DFT results

Formula & Space group & System & Method & Remark & Result \\
\hline
Pt$_{2}$Pd$_{3}$Cu & P4/mmm, tetragonal & (110) surface, 5.8 Å film & hybrid DFT (HSE06) & - & theoretical electronic band gap 0.00 eV \\
VSe$_{2}$ & Cmce, orthorhombic & nanosheet, 2 layers & HSE06+D3(BJ) & - & magnetization M 0.33 μB/atom \\
TiSiGe & P2/c & - & r²SCAN+rVV10 & - & density of states N(E) averaged over approximately E$_{F}$ ± 0.4 eV 0.350 states/eV per atom \\
Cu7Zn2 & P-62m & (10-10) surface, 12.0 Å film & hybrid DFT (HSE06) & doubtful: it includes the strain energy of another functional's geometry & specific surface energy 1.23 J/m^2 \\
Li$_{2}$AuSn$_{2}$ & I4$_{1}$/amd, tetragonal & (001) surface, 4.9 Å film & PBEsol+D3 & - & electron work function 3.33 eV \\
InBiS$_{2}$ & Cm, monoclinic & - & rVV10 & - & mean atomic volume 27.8 Å³ per atom \\
TiCu$_{2}$ & Cmcm, orthorhombic & (100) surface, 15.7 Å film & DFT (r2SCAN) & - & electron work function 4.89 eV \\
LuB$_{12}$ & Fm$\bar{3}$m, cubic & (001) surface, 7.4 Å film & r²SCAN+rVV10 & - & specific surface energy 4.28 J/m^2 \\
SrZnO$_{2}$ & Pna2$_{1}$, orthorhombic & (010) surface, 10.8 Å film & DFT (r2SCAN) & doubtful: it includes the strain energy of another functional's geometry & specific surface energy 0.75 J/m^2 \\
ordered Ge$_{0.75}$Si$_{0.25}$C & Cm, monoclinic & (010) surface, 9.8 Å film & MACE-MPA-0 (machine-learned potential) & - & specific surface energy 0.57 J/m^2 \\
Ni$_{2}$Sn$_{3}$ & P6$_{3}$/mmc, hexagonal & - & PBEsol+DMFT & - & theoretical electronic band gap 0.00 eV \\
ZrSnO$_{4}$ & I$\bar{4}$m2, tetragonal & (100) surface, 4.0 Å film & DFT (LDA) & - & theoretical electronic band gap 2.81 eV \\
Ca$_{5}$Pb$_{3}$ & P6$_{3}$/mcm, hexagonal & - & HSE12s & - & density of states N(E) averaged over approximately E$_{F}$ ± 0.4 eV 0.523 states/eV per atom \\
TaW$_{2}$MoP$_{4}$ & P3m1, trigonal & - & hybrid DFT (HSE06) & - & density of states N(E) averaged over approximately E$_{F}$ ± 0.4 eV 0.334 states/eV per atom \\
ZrAuIn & P6$_{3}$/mmc, hexagonal & - & DFT (r2SCAN) & - & unit-cell parameter a 4.816 Å; length of lattice vector c 6.107 Å \\
Sn$_{5}$Ge$_{7}$ & P3, trigonal & Mn atom occupying a Sn lattice site (MnSn) (next to 1 Ge and 3 Sn), 1 in 15 & HSE12 & - & density of states N(E) averaged over approximately E$_{F}$ ± 0.4 eV 0.124 states/eV per atom; DOS spin polarization near E$_{F}$ 5.97 %; total spin moment per cell 4.14 Bohr magnetons; maximum local spin moment 4.321 Bohr magnetons \\
La$_{3}$Pt$_{2}$In$_{3}$ & P$\bar{6}$2m, hexagonal & neutral La vacancy defect (VLa), 24-atom cell, from the pure elements & PET-MAD-S 1.6 (machine-learned potential) & - & defect formation enthalpy ΔH$_{f}$ 3.50 eV \\
RuAl$_{12}$ & Im$\bar{3}$, cubic & (001) surface, 3.7 Å film & PET-OMat-S (machine-learned potential) & - & specific surface energy 1.08 J/m^2 \\
PtTeS$_{4}$ & P$\bar{1}$, triclinic & - & rVV10 & - & mean atomic volume 22.4 Å³ per atom \\
cubic SnTe & - & Zr atom occupying a Sn lattice site (ZrSn), 1 in 16 & DFT (LDA) & doubtful & total spin moment per cell 0.151 Bohr magnetons; maximum local spin moment 0.101 Bohr magnetons \\
MgLa$_{3}$Al$_{2}$ & P4/mmm, tetragonal & (110) surface, 5.3 Å film & r²SCAN+SOC & - & specific surface energy 0.83 J/m^2 \\
TaCo$_{4}$Al$_{5}$ & P4/mmm, tetragonal & (101) surface, 5.6 Å film & DFT (r2SCAN) & - & electron work function 4.07 eV \\
Ca$_{4}$RhAg$_{3}$ & R$\bar{3}$m, rhombohedral & - & DFT (r2SCAN) & - & density of states N(E) averaged over approximately E$_{F}$ ± 0.2 eV 0.470 states/eV per atom \\
Nb$_{3}$Se$_{2}$ & I4/mmm, tetragonal & nanosheet, 1 layer & HSE06+D3(BJ) & - & theoretical electronic band gap 0.00 eV \\
Hf$_{2}$TiTe$_{6}$ & P$\bar{3}$m1, trigonal & - & BEEF-vdW & - & density of states N(E) averaged over approximately E$_{F}$ ± 0.4 eV 0.373 states/eV per atom \\
TaPt$_{2}$Ni & Pmmn, orthorhombic & (100) surface, 4.4 Å film & hybrid DFT (HSE06) & - & density of states N(E) averaged over approximately E$_{F}$ ± 0.2 eV 0.613 states/eV per atom \\
Al$_{3}$PAs$_{2}$ & Pm, monoclinic & neutral As vacancy defect (VAs) (site 3 of 4), 48-atom cell & hybrid DFT (HSE06) & - & avg. 1NN radial relaxation around the defect (+ outward, − inward) -0.216 Å; maximum host-atom displacement Δr$_{max}$ 0.375 Å \\
BiSb$_{2}$As$_{5}$Te$_{6}$ & Pm, monoclinic & - & MACE-MPA-0 (machine-learned potential) & - & bulk modulus 34 GPa \\
CsLiMgS2 & I-4m2 & (100) surface, 6.2 Å film & hybrid DFT (HSE06) & - & IP 4.99 eV \\
Al2O3 & C2/c & (010) surface, 11.5 Å film & sX-LDA & - & IP 8.51 eV \\
CaAu$_{2}$GaAl & I$\bar{4}$m2, tetragonal & (100) surface, 4.1 Å film & DFT (PBEsol) & - & electron work function 3.87 eV \\
SiGe2N4 & P21/m & (010) surface, 7.6 Å film & optB86b-vdW & - & IP 6.02 eV \\